First-principles data

Crystal & Symmetry & System & Method & Result \\
\hline
AuBiAs2 & C2/m & 197Au Mössbauer spectrum & r2SCAN meta-GGA & quadrupole splitting (Au) -2.20 mm/s; field gradient Vzz (Au) -18.6 ×10²¹ V/m²; field gradient's asymmetry (Au) 0.83 \\
Mg8Au6Al & R-3 & 197Au Mössbauer spectrum & r2SCAN meta-GGA & quadrupole splitting (Au) -1.10 mm/s; field gradient Vzz (Au) -10.4 ×10²¹ V/m²; field gradient's asymmetry (Au) 0.04 \\
tetragonal La-Sc-Zr-Ir compound LaScZrIr2 & I-4m2 & 193Ir Mössbauer spectrum & r2SCAN meta-GGA & quadrupole splitting (Ir) -4.09 mm/s; field gradient Vzz (Ir) -26.5 ×10²¹ V/m²; field gradient's asymmetry (Ir) 0.01 \\
orthorhombic lanthanum gold zinc germanide (La3Au2Zn2Ge4) & Immm & 197Au Mössbauer spectrum & r2SCAN meta-GGA & quadrupole splitting (Au) 2.83 mm/s; field gradient Vzz (Au) 26.4 ×10²¹ V/m²; field gradient's asymmetry (Au) 0.28 \\
SrYAuS3 & Cmcm & 197Au Mössbauer spectrum & r2SCAN meta-GGA & quadrupole splitting (Au) 1.63 mm/s; field gradient Vzz (Au) 13.4 ×10²¹ V/m²; field gradient's asymmetry (Au) 0.98 \\
tetragonal Mg-Ir-Cu compound Mg2IrCu & P4/mmm & 193Ir Mössbauer spectrum & r2SCAN meta-GGA & quadrupole splitting (Ir) 1.08 mm/s; field gradient Vzz (Ir) 6.99 ×10²¹ V/m²; field gradient's asymmetry (Ir) 0.00 \\
Pd8Au2In & C2/m & 197Au Mössbauer spectrum & r2SCAN meta-GGA & quadrupole splitting (Au) 0.09 mm/s; field gradient Vzz (Au) 0.80 ×10²¹ V/m²; field gradient's asymmetry (Au) 0.33 \\
Zr2Au & C2/m & 197Au Mössbauer spectrum & r2SCAN meta-GGA & quadrupole splitting (Au) -2.26 mm/s; field gradient Vzz (Au) -19.8 ×10²¹ V/m²; field gradient's asymmetry (Au) 0.70 \\
orthorhombic Nb-Mn-Ni-Ir compound NbMnNiIr & Pmmm & 193Ir Mössbauer spectrum & r2SCAN meta-GGA & quadrupole splitting (Ir) -1.06 mm/s; field gradient Vzz (Ir) -6.56 ×10²¹ V/m²; field gradient's asymmetry (Ir) 0.54 \\
trigonal nickel iridium fluoride (NiIr2F9) & P321 & 193Ir Mössbauer spectrum & r2SCAN meta-GGA & quadrupole splitting (Ir) 2.58 mm/s; field gradient Vzz (Ir) 16.7 ×10²¹ V/m²; field gradient's asymmetry (Ir) 0.00 \\
C16H20AuN4NaO4S6 & P-1 & 197Au Mössbauer spectrum & r²SCAN+rVV10 & quadrupole splitting (Au) 2.11 mm/s; field gradient Vzz (Au) 18.5 ×10²¹ V/m²; field gradient's asymmetry (Au) 0.68 \\
orthorhombic Sr-La-Au compound SrLaAu4 & Immm & 197Au Mössbauer spectrum & r2SCAN meta-GGA & quadrupole splitting (Au) 3.02 mm/s; field gradient Vzz (Au) 28.3 ×10²¹ V/m²; field gradient's asymmetry (Au) 0.18 \\
monoclinic potassium iron gold iodide (KFeAuI5) & C2/c & 197Au Mössbauer spectrum & r²SCAN+rVV10 & quadrupole splitting (Au) -3.59 mm/s; field gradient Vzz (Au) -33.6 ×10²¹ V/m²; field gradient's asymmetry (Au) 0.21 \\
LaZrIr2Al & I-4m2 & 193Ir Mössbauer spectrum & r2SCAN meta-GGA & quadrupole splitting (Ir) -4.80 mm/s; field gradient Vzz (Ir) -27.5 ×10²¹ V/m²; field gradient's asymmetry (Ir) 0.93 \\
Ag4Au4Sb & I4/mmm & 197Au Mössbauer spectrum & r2SCAN meta-GGA & quadrupole splitting (Au) -0.29 mm/s; field gradient Vzz (Au) -2.70 ×10²¹ V/m²; field gradient's asymmetry (Au) 0.37 \\
hexagonal Y-Ir compound Y7Ir3 & P6_3mc & 193Ir Mössbauer spectrum & r2SCAN meta-GGA & quadrupole splitting (Ir) 3.32 mm/s; field gradient Vzz (Ir) 20.3 ×10²¹ V/m²; field gradient's asymmetry (Ir) 0.60 \\